crystal; space group; method; result
BaAlSnH; P3m1; DFT (PBEsol); "hole effective mass m_h* harmonically averaged over directions 0.424 m0; G_H 33.73 GPa; E_VRH 80.14 GPa; second-order elastic constant C11 114.2 GPa; second-order elastic constant C12 26.27 GPa"
layered hexagonal MgMoN2; -; DD-RSH-CAM; "calculated widest DOS gap near the Fermi level E_F 1.299 eV; calculated occupied-unoccupied gap 1.299 eV"